Computed values

Formula & Case & Theory & Remark & q(EF = E_VBM), a-InGaZnO4 [e] & Charge state of lowest formation energy at the conduction band minimum of amorphous InGaZnO4 [e] \\
\hline
oxygen vacancy with incorporated nitrogen near the interface between amorphous Al2O3 and the amorphous InGaZnO4 beneath it & d_int = 6.4 Å (in a-InGaZnO4, from interface #1) & TASK & one site in one model; shallow levels aren't counted; the passivant doesn't stay bonded at the defect; includes a wider rearrangement of the stack & 4 & -1 \\
model 2 of the a-SiO2/a-InGaZnO4 interface with a nearby O vacancy and added H & d_int = 1.7 Å (in a-SiO2, from interface #1) & HISS & one site in one model; shallow levels aren't counted; the passivant doesn't stay bonded at the defect; includes a wider rearrangement of the stack; its depth differs with its charge & 3 & -1 \\